Computed values

We ran r2SCAN on a fluorine atom occupying an oxygen lattice site adjacent to an aluminum atom occupying a hafnium lattice site in m-hafnium oxide (charge 0, on the O site with 3 Hf at 2.04 to 2.14 Å) (remark: such values missed their lab check, which had only other elements; the frozen core may make Hf's shifts 10 to 20% too large) and found that its initial-state Hf 4f BE shift vs. pristine bulk (one atom, 3.0 Å from defect center) is 0.00 eV and its initial-state Hf 4f BE shift vs. pristine bulk (one atom, 3.2 Å from defect center) is 0.29 eV.